Calculated properties

We ran r²SCAN shifted to the HSE06 gap with spin–orbit coupling on La2BiCuSe5 in Cmc21 and found that its refractive index at long wavelengths is 3.62, its electronic permittivity is 13.1, its refractive index at 589 nm is 4.11, its birefringence at long wavelengths is 0.144, its birefringence at 589 nm is 0.324 and its onset of direct absorption at 1 per μm is 0.85 eV.